At the r2SCAN level, orthorhombic ordered Ba₁.₅Ca₀.₅Sn in Ibam, #72 shows a u_rms(Ba) along a at 298 K of 0.161 angstrom, an rms displacement of Ba along the b axis at 298 K of 0.135 angstrom, an rms displacement of Ba along c at 298 K of 0.152 angstrom, a u_rms(Ca) along a at 298 K of 0.128 angstrom, an rms displacement of Ca along the b axis at 298 K of 0.127 angstrom and an rms displacement of Ca along c at 298 K of 0.118 angstrom.
According to r2SCAN, triclinic GaCu₂Ba₂F₁₂ in P1̄, #2 has a u_rms(Ba) along a at 298 K of 0.111 angstrom, an rms displacement of Ba along the b axis at 298 K of 0.092 angstrom, an rms displacement of Ba along c at 298 K of 0.100 angstrom, a u_rms(Cu) along a at 298 K of 0.089 angstrom, an rms displacement of Cu along the b axis at 298 K of 0.082 angstrom and an rms displacement of Cu along c at 298 K of 0.082 angstrom.
According to r2SCAN+rVV10, NiSiSe3 in C2/m has a u_rms(Se) along a at 298 K of 0.151 angstrom, an rms displacement of Se along the b axis at 298 K of 0.091 angstrom and an rms displacement of Se along c at 298 K of 0.125 angstrom.
According to r2SCAN+U, tetragonal Mn₂CaSr₃O₈ in P4mm, #99 has an rms displacement of Sr along c at 298 K of 0.062 angstrom, a u_rms of Sr perpendicular to c at 298 K of 0.070 angstrom, an rms displacement of Ca along c at 298 K of 0.070 angstrom, a u_rms of Ca perpendicular to c at 298 K of 0.099 angstrom, an rms displacement of Mn along c at 298 K of 0.056 angstrom and a u_rms of Mn perpendicular to c at 298 K of 0.049 angstrom.
At the r2SCAN level, fluoro-tremolite Mg₅Ca₂Si₈O₂₂F₂ shows a u_rms(Si) along a at 298 K of 0.064 angstrom, an rms displacement of Si along the b axis at 298 K of 0.064 angstrom, an rms displacement of Si along c at 298 K of 0.060 angstrom, a u_rms(O) along a at 298 K of 0.077 angstrom, an rms displacement of O along the b axis at 298 K of 0.081 angstrom and an rms displacement of O along c at 298 K of 0.079 angstrom.
At the r2SCAN level, orthorhombic AgCaAsO₄ in Cmcm, #63 shows a u_rms(Ag) along a at 298 K of 0.172 angstrom, an rms displacement of Ag along the b axis at 298 K of 0.104 angstrom, an rms displacement of Ag along c at 298 K of 0.135 angstrom, a u_rms(Ca) along a at 298 K of 0.096 angstrom, an rms displacement of Ca along the b axis at 298 K of 0.092 angstrom and an rms displacement of Ca along c at 298 K of 0.083 angstrom.
According to r2SCAN, monoclinic ordered Sc₀.₁₂₅Ga₀.₈₇₅N in Cm, #8 has a u_rms(Sc) along a at 298 K of 0.067 angstrom, an rms displacement of Sc along the b axis at 298 K of 0.062 angstrom, an rms displacement of Sc along c at 298 K of 0.064 angstrom, a u_rms(Ga) along a at 298 K of 0.061 angstrom, an rms displacement of Ga along the b axis at 298 K of 0.060 angstrom and an rms displacement of Ga along c at 298 K of 0.060 angstrom.
According to r2SCAN, monoclinic BaVO₆As in P2₁/c, #14 has a u_rms(As) along a at 298 K of 0.098 angstrom, an rms displacement of As along the b axis at 298 K of 0.077 angstrom, an rms displacement of As along c at 298 K of 0.078 angstrom, a u_rms(O) along a at 298 K of 0.123 angstrom, an rms displacement of O along the b axis at 298 K of 0.103 angstrom and an rms displacement of O along c at 298 K of 0.112 angstrom.
At the r2SCAN+U level, triclinic Co₃NiLa₄O₁₂ in P1̄, #2 shows a u_rms(Co) along a at 298 K of 0.057 angstrom, an rms displacement of Co along the b axis at 298 K of 0.056 angstrom, an rms displacement of Co along c at 298 K of 0.057 angstrom, a u_rms(O) along a at 298 K of 0.087 angstrom, an rms displacement of O along the b axis at 298 K of 0.081 angstrom and an rms displacement of O along c at 298 K of 0.083 angstrom.
According to r2SCAN, monoclinic Sr₃B₂S₆ in C2/c, #15 has a u_rms(Sr) along a at 298 K of 0.105 angstrom, an rms displacement of Sr along the b axis at 298 K of 0.112 angstrom, an rms displacement of Sr along c at 298 K of 0.110 angstrom, a u_rms(B) along a at 298 K of 0.104 angstrom, an rms displacement of B along the b axis at 298 K of 0.100 angstrom and an rms displacement of B along c at 298 K of 0.103 angstrom.
At the r2SCAN level, tetragonal NiSrOS in P4/nmm, #129 shows an rms displacement of Sr along c at 298 K of 0.133 angstrom, a u_rms of Sr perpendicular to c at 298 K of 0.096 angstrom, an rms displacement of Ni along c at 298 K of 0.090 angstrom, a u_rms of Ni perpendicular to c at 298 K of 0.091 angstrom, an rms displacement of O along c at 298 K of 0.154 angstrom and a u_rms of O perpendicular to c at 298 K of 0.092 angstrom.
At the r2SCAN+U level, rhombohedral ScNi₂BiO₆ in R3, #146 shows an rms displacement of O along c at 298 K of 0.077 angstrom and a u_rms of O perpendicular to c at 298 K of 0.072 angstrom.
At the r2SCAN level, monoclinic InSr₂F₇ in P2₁/c, #14 shows a u_rms(Sr) along a at 298 K of 0.094 angstrom, an rms displacement of Sr along the b axis at 298 K of 0.084 angstrom, an rms displacement of Sr along c at 298 K of 0.082 angstrom, a u_rms(In) along a at 298 K of 0.078 angstrom, an rms displacement of In along the b axis at 298 K of 0.075 angstrom and an rms displacement of In along c at 298 K of 0.076 angstrom.
According to r2SCAN+U, monoclinic Ti₆Ba₂O₁₃ in C2/m, #12 has a u_rms(Ba) along a at 298 K of 0.091 angstrom, an rms displacement of Ba along the b axis at 298 K of 0.075 angstrom, an rms displacement of Ba along c at 298 K of 0.104 angstrom, a u_rms(Ti) along a at 298 K of 0.069 angstrom, an rms displacement of Ti along the b axis at 298 K of 0.064 angstrom and an rms displacement of Ti along c at 298 K of 0.063 angstrom.
According to r2SCAN, hexagonal PbCdYb in P6̄2m, #189 has an rms displacement of Yb along c at 298 K of 0.115 angstrom, a u_rms of Yb perpendicular to c at 298 K of 0.121 angstrom, an rms displacement of Cd along c at 298 K of 0.146 angstrom, a u_rms of Cd perpendicular to c at 298 K of 0.130 angstrom, an rms displacement of Pb along c at 298 K of 0.107 angstrom and a u_rms of Pb perpendicular to c at 298 K of 0.118 angstrom.
According to r2SCAN, CuBS2 in I-42d has an rms displacement of Cu along c at 298 K of 0.096 angstrom, a u_rms of Cu perpendicular to c at 298 K of 0.092 angstrom, an rms displacement of B along c at 298 K of 0.075 angstrom, a u_rms of B perpendicular to c at 298 K of 0.075 angstrom, an rms displacement of S along c at 298 K of 0.071 angstrom and a u_rms of S perpendicular to c at 298 K of 0.068 angstrom.
At the r2SCAN+rVV10 level, monoclinic K₄FrH₅ in C2/m, #12 shows a u_rms(Fr) along a at 298 K of 0.188 angstrom, an rms displacement of Fr along the b axis at 298 K of 0.169 angstrom, an rms displacement of Fr along c at 298 K of 0.174 angstrom, a u_rms(K) along a at 298 K of 0.164 angstrom, an rms displacement of K along the b axis at 298 K of 0.164 angstrom and an rms displacement of K along c at 298 K of 0.168 angstrom.
At the r2SCAN+rVV10 level, LaAgGeTe3 in P21/m shows a u_rms(Ge) along a at 298 K of 0.135 angstrom, an rms displacement of Ge along the b axis at 298 K of 0.133 angstrom, an rms displacement of Ge along c at 298 K of 0.142 angstrom, a u_rms(Te) along a at 298 K of 0.110 angstrom, an rms displacement of Te along the b axis at 298 K of 0.099 angstrom and an rms displacement of Te along c at 298 K of 0.107 angstrom.
At the r2SCAN level, LiH2AsO4 in Pna21 shows a u_rms(As) along a at 298 K of 0.114 angstrom, an rms displacement of As along the b axis at 298 K of 0.102 angstrom, an rms displacement of As along c at 298 K of 0.101 angstrom, a u_rms(O) along a at 298 K of 0.150 angstrom, an rms displacement of O along the b axis at 298 K of 0.128 angstrom and an rms displacement of O along c at 298 K of 0.130 angstrom.
At the r2SCAN level, orthorhombic ordered Mg₀.₇₅Cd₀.₂₅O in Pmmm, #47 shows a u_rms(Mg) along a at 298 K of 0.070 angstrom, an rms displacement of Mg along the b axis at 298 K of 0.075 angstrom, an rms displacement of Mg along c at 298 K of 0.071 angstrom, a u_rms(Cd) along a at 298 K of 0.068 angstrom, an rms displacement of Cd along the b axis at 298 K of 0.058 angstrom and an rms displacement of Cd along c at 298 K of 0.064 angstrom.
According to r2SCAN, rhombohedral Re₂LuBa₄O₁₂ in R3̄m, #166 has an rms displacement of O along c at 298 K of 0.095 angstrom and a u_rms of O perpendicular to c at 298 K of 0.097 angstrom.
According to r2SCAN, SnSiO3 in P2/c has a u_rms(Sn) along a at 298 K of 0.106 angstrom, an rms displacement of Sn along the b axis at 298 K of 0.108 angstrom, an rms displacement of Sn along c at 298 K of 0.100 angstrom, a u_rms(Si) along a at 298 K of 0.082 angstrom, an rms displacement of Si along the b axis at 298 K of 0.076 angstrom and an rms displacement of Si along c at 298 K of 0.081 angstrom.
At the r2SCAN level, monoclinic W₂InCuO₈ in C2/c, #15 shows a u_rms(W) along a at 298 K of 0.068 angstrom, an rms displacement of W along the b axis at 298 K of 0.065 angstrom, an rms displacement of W along c at 298 K of 0.058 angstrom, a u_rms(O) along a at 298 K of 0.083 angstrom, an rms displacement of O along the b axis at 298 K of 0.085 angstrom and an rms displacement of O along c at 298 K of 0.081 angstrom.
At the r2SCAN level, monoclinic Zn₂SrK₂O₄ in C2/m, #12 shows a u_rms(Zn) along a at 298 K of 0.111 angstrom, an rms displacement of Zn along the b axis at 298 K of 0.100 angstrom, an rms displacement of Zn along c at 298 K of 0.102 angstrom, a u_rms(O) along a at 298 K of 0.104 angstrom, an rms displacement of O along the b axis at 298 K of 0.096 angstrom and an rms displacement of O along c at 298 K of 0.097 angstrom.